Computed values

SrPb$_2$O$_2$Cl$_2$ (C2/m), 2D slab, 1 layer by SevenNet-l3i5 (machine-learned potential) (remark: doubtful: it includes the strain energy of another functional's geometry) → formation energy -1.7 eV atom⁻¹
Y$_3$Lu$_3$Ru$_4$Ni$_2$ (I4/mmm) by PET-OMat-S (machine-learned potential) → formation energy -0.4 eV atom⁻¹
Rb2VF2Cl4 (C2/m) by r2SCAN meta-GGA → formation energy -2.3 eV atom⁻¹
BaHAt (P4/nmm) by HSE06 hybrid DFT → formation energy -1.4 eV atom⁻¹